First-principles data

- interstitial H in non-crystalline In-Sn oxide of metal ratio In:Sn = 5:1, N = 155 atoms, sample 2, EF − E_CBM = 0, with respect to ½H₂: HSE06 (remark: a learned potential made the glass; the activation energy is too high, to judge by measurements on In-Ga-Zn oxides) formation plus migration energy for long-range diffusion, from the lowest-energy site, charge state +1 -0.42 eV
- H_int in a-InGaSnZnO, In:Ga:Sn:Zn = 2:1:1:2, N = 145 atoms, sample 1, EF − E_CBM = 0, with respect to ½H₂: HSE06 (remark: a learned potential made the glass; the activation energy is too high, to judge by measurements on In-Ga-Zn oxides) formation plus migration energy for long-range diffusion, from the lowest-energy site, charge state +1 0.36 eV
- interstitial H in non-crystalline In-Zn oxide of metal ratio In:Zn = 1:1, N = 162 atoms, sample 7, EF − E_CBM = 0, with respect to ½H₂: DD-PBE0 (remark: a learned potential made the glass; the activation energy is too high, to judge by measurements) formation plus migration energy for long-range diffusion, from the lowest-energy site, charge state +1 0.02 eV
- interstitial hydrogen in amorphous Ga₂O₃, N = 180 atoms, sample 3, EF − E_CBM = 0, with respect to ½H₂: DD-PBE0 (remark: a learned potential made the glass; the activation energy is too high, to judge by measurements) formation plus migration energy for long-range diffusion, from the lowest-energy site, charge state +1 1.36 eV
- interstitial H in a non-crystalline In-W-Zn mixed oxide (In:W:Zn = 3:1:2 by moles of metal), N = 155 atoms, sample 4, EF − E_CBM = 0, with respect to ½H₂: r2SCAN (remark: a learned potential made the glass; the activation energy is too high, to judge by measurements on In-Ga-Zn oxides) formation plus migration energy for long-range diffusion, from the lowest-energy site, charge state +1 0.40 eV